Simulation summary

Q: What does DFT (r2SCAN) give for LiUNbO6 (space group P2_1/c)?
A: The density is 5.89 g/cm³, the energy above competing phases is -12 meV/atom and the cohesive energy is 6.40 eV/atom.

Task: estimate the the study of a defect (r2SCAN, against HSE06's band edges) result for an interstitial Co atom in Sr2Hf3O8 (space group C2/m).
Answer: defect's formation energy in mid-gap, under the growth that favours it 1.62 eV and interstitial's formation energy in mid-gap, from its element 1.62 eV